{"compound": "Hf3V3Ag4", "space_group": "Amm2", "method": "r2SCAN meta-GGA", "mean bond length at the Hf site for 8-fold coordination [Å]": 2.839}